Calculated properties

[HSE12] MgIn2Se4 (I-42m), (101) surface, 10.3 Å film: ionization potential = 6.74 eV